Formula & Space group & Functional & Spin moment of Re [μB] \\
\hline
Cd2Re2O7 & Fd-3m & HSE06+D3 & 0.96 \\